SevenNet-l3i5 (machine-learned potential) predicts that CoFe4Mn2Ni in P4mm, No. 99 (remark: doubtful: it relaxed to a cell whose proportions differ from the given one's by over 8%) has an energy of mixing from MnFe2Co and MnFe2Ni in the P4mm structure of -1.037 meV/atom.